Calculated properties

Q: What does PET-OMat-S (machine-learned potential) give for Ru5Ni [P-6m2] (+2.4% uniaxial strain along [1-100]) (remark: without LO-TO splitting)?
A: The top optical phonon is 261 cm⁻¹.

Task: estimate the PBEsol result for monoclinic NbHfSi4C6 [Cm].
Answer: lowest optical phonon at the zone centre (negative if imaginary) 111.9 cm⁻¹